Computed values

When BaSrMgAs$_{2}$ (No. 36) is calculated with r2SCAN+rVV10, the ratio of bulk to shear moduli (K/G) is 1.69, the longitudinal sound velocity is 4.01 km/s, the shear wave velocity is 2.31 km/s, the average speed of sound is 2.56 km/s, the T$_{D}$ is 245 K and the κ$_{L}$,min is 0.49 W/mK.

We ran r2SCAN meta-GGA on InSnF$_{6}$ (No. 225) and found that its In 5s electron count per atom (filled states) is 0.6, its occupied In 5s band center relative to the Fermi level is -6.90 eV, its In 5p electron count per atom (filled states) is 0.5, its occupied In 5p band center relative to the Fermi level is -7.33 eV, its Sn 5s electron count per atom (filled states) is 1.0 and its occupied Sn 5s band center relative to the Fermi level is -6.21 eV.

When NaCu2PSe4 (I-42m) is calculated with r2SCAN meta-GGA, the average volume of sodium atoms by Bader partitioning is 10.1 Å3, the average volume of copper atoms by Bader partitioning is 16.0 Å3, the average volume of phosphorus atoms by Bader partitioning is 15.5 Å3 and the average volume of selenium atoms by Bader partitioning is 30.3 Å3.

When Sr8PtN4 (R-3m) is calculated with HSE06 hybrid DFT, the calculated band gap with SOC is 0.00 eV.

When YCoSn (No. 189) is calculated with r2SCAN meta-GGA, the density is 7.31 g/cm³.

When Ca$_{2}$GaAl (No. 123) is calculated with r2SCAN meta-GGA, the avg. Bader charge (Ca) is 1.29 e, the avg. Bader charge (Ga) is -1.34 e and the avg. Bader charge (Al) is -1.23 e.

When Pd$_{4}$Ag$_{3}$Zn$_{2}$ (No. 12) is calculated with r2SCAN meta-GGA, the imaginary dielectric function ε$_{2}$ (interband only) at 0.5 eV is 39, the imaginary dielectric function ε$_{2}$ (interband only) at 0.75 eV is 23, the imaginary dielectric function ε$_{2}$ (interband only) at 1 eV is 16, the imaginary dielectric function ε$_{2}$ (interband only) at 1.25 eV is 14, the imaginary dielectric function ε$_{2}$ (interband only) at 1.5 eV is 14 and the imaginary dielectric function ε$_{2}$ (interband only) at 2 eV is 14.

We ran r2SCAN meta-GGA on Hf$_{3}$Ti$_{2}$In (No. 65) and found that its Ti-site μ$_{spin}$ magnitude (incl. SOC) is 1.26 Bohr magnetons.

When Sc$_{6}$Ag$_{2}$CO (No. 225) is calculated with r2SCAN meta-GGA, the bulk modulus is 104 GPa.

We ran r2SCAN meta-GGA on SrZn$_{3}$Sn$_{3}$ (No. 166) and found that its ρ × λ (worst axis) is 57.4 ×10⁻¹⁶ Ω m².

When Y5Se2S5 (C2/m) is calculated with r2SCAN meta-GGA, the volume is 23.8 Å³ per atom.

We ran r2SCAN meta-GGA on BaAg$_{8}$In$_{4}$ (No. 139) and found that its nearest-neighbour spacing d(Ag–Ag) is 2.86 angstrom, its NN Ag–In separation is 2.86 angstrom and its NN Ba–Ag separation is 3.49 angstrom.

When BaCuTe$_{2}$O$_{7}$ (No. 40) is calculated with r2SCAN meta-GGA, the avg. Bader charge (Ba) is 1.68 e, the avg. Bader charge (Cu) is 1.24 e, the avg. Bader charge (Te) is 2.87 e and the avg. Bader charge (O) is -1.24 e.

We ran r2SCAN meta-GGA on Sc$_{7}$Hf (No. 71) and found that its calculated band gap with SOC is 0.00 eV.

When HgTi(AsO$_{4}$)$_{2}$ (No. 12) is calculated with r2SCAN shifted to the HSE06 gap, the energy at which direct absorption first reaches 1 per micrometre is 4.70 eV, the calculated offset of the absorption onset above the band gap is 0.56 eV, the energy at which direct absorption first reaches 10 per micrometre is 5.01 eV, the 589 nm absorption coefficient due to k-conserving transitions is 0.00 per μm and the maximum theoretical PV efficiency for a 0.5-micrometer-thick absorber (direct absorption only) is 0.0 %.

When Ba2FeInO5 (Cmc21) is calculated with r2SCAN+U, the m$_{e}$* is 0.91 m₀.